Simulation summary

## low-density a-InGaZnO$_4$ model with ρ = 5.53 g·cm⁻³, In atom (bonded to 5 O at 2.00 to 2.15 Å), quenched sample no. 6, free of defects
HSE06 on r2SCAN geometries results
remark: such values missed their lab check, which had only other elements; a learned potential made the glass
¹¹⁵In NQCC (C_Q): 182 MHz